DFT results

When wurtzite ZnO co-doped with Na (16.7% of cation sites) and Y (16.7% of cation sites) (stress-free, one quasi-random Zn32Na8Y8O48 cell, single domain) is calculated with r2SCAN+rVV10 (remark: this method missed its lab check; uncertain, as one strain is very soft), the piezoelectric charge constant d31 is -11.3 pm/V and the piezoelectric charge constant d15 is -15.1 pm/V.